Calculated properties

crystal & method & remark & result \\
\hline
ZnO(10$\bar{1}$0) covered by HfH$_2$ & r2SCAN with HSE06 band edges & this method failed its lab check & Φ$_{Bn}$ -0.33 eV; Φ$_{Bp}$ 2.83 eV \\
AgMg(110)/YF$_3$(111) (β-YF3 type) interface & r2SCAN+rVV10 & this method failed a lab check: a work of adhesion's change between two substrates & work of separation (WoS) 0.78 J/m2; adhesion work (no more than twice the surface energy of the metal) 0.78 J/m2; wetting angle θ 106 degrees \\
1L-WSSe (S side down) in contact with Nb$_2$CS$_2$ & r2SCAN+rVV10 & - & work per unit area to rigidly separate the interface 0.360 J/m2; equilibrium interlayer distance d$_{eq}$ 3.136 Å; WF of the contact 5.783 eV; change in vacuum level upon adsorption of the 2D material -0.966 eV \\
Mg$_2$Sn(111) with a SrAg$_5$(0001) overlayer & r2SCAN+rVV10 & this method failed a lab check: work of separation & work of interfacial separation 1.24 J/m2 \\
Pb$_2$O$_3$(100) with a CdTe(110) overlayer & r2SCAN+rVV10 & - & work of interfacial separation 0.31 J/m2; minimum distance across the interface d$_{min}$ 2.27 Å; potential step due to the interface dipole 1.02 eV \\
TaNi$_3$(100)/HgCdO$_2$(11$\bar{1}$) contact & r2SCAN+rVV10 with HSE06 band edges & this method failed a lab check: a barrier's change between two metals on one substrate & Φ$_{Bn}$ -0.11 eV; Φ$_{Bp}$ 1.96 eV \\
CoAl(110)/Ta$_2$Si(101) (CuAl2 type) interface & r2SCAN+rVV10 & - & work of separation (WoS) 3.74 J/m2; adhesion work (no more than twice the surface energy of the metal) 3.74 J/m2; wetting angle θ 67 degrees; interlayer distance at the interface 2.04 Å \\
GaN(0001) covered by Pt$_2$Sn$_3$ & r²SCAN & - & interface energy 1.52 J/m2 \\
Ge(100) covered by YGe & r2SCAN with HSE06 band edges & - & Φ$_{Bn}$ 0.51 eV; Φ$_{Bp}$ 0.14 eV \\
YScO3/Sr0.5Ca0.5ZrO3 on YScO3(001) & a dielectric-dependent hybrid+SOC & this method failed a lab check: barrier for electrons & conduction band step from YScO$_3$ to Sr$_{0.5}$Ca$_{0.5}$ZrO$_3$ -1.431 eV \\
Ta(110)/FeP$_2$(010) contact & r2SCAN+rVV10 with HSE06 band edges & this method failed a lab check: a barrier's change between two metals on one substrate & Φ$_{Bn}$ 0.37 eV; Φ$_{Bp}$ 1.25 eV \\
a-Sc$_{0.7}$Y$_{0.3}$O$_{1.5}$ deposited on 4H-SiC & dielectric-dependent PBE0 & a learned potential made the glass & calculated insulator bandgap E$_g$ 5.824 eV \\
TaSe$_3$(10$\bar{2}$)/ZnSnP$_2$(110) contact & r2SCAN+rVV10 with HSE06 band edges & this method failed a lab check: a barrier's change between two metals on one substrate & Φ$_{Bn}$ 1.36 eV; Φ$_{Bp}$ 0.36 eV \\
Re(10$\bar{1}$1) with an Ag$_3$Sn(100) overlayer & r2SCAN+rVV10 & - & work of interfacial separation 3.25 J/m2; minimum distance across the interface d$_{min}$ 2.77 Å; ΔΦ (Ag$_3$Sn relative to Re) -0.61 eV \\
a-Lu$_2$Zr$_2$O$_7$ deposited on SiGe & dielectric-dependent PBE0 & a learned potential made the glass; this method failed its lab check & calculated insulator bandgap E$_g$ 5.848 eV \\
Tl(0001)/MoC(10$\bar{1}$1) (tungsten carbide type) interface & r2SCAN+rVV10 & - & work of separation (WoS) 1.73 J/m2; adhesion work (no more than twice the surface energy of the metal) 0.94 J/m2; wetting angle θ 0 degrees; interlayer distance at the interface 2.56 Å \\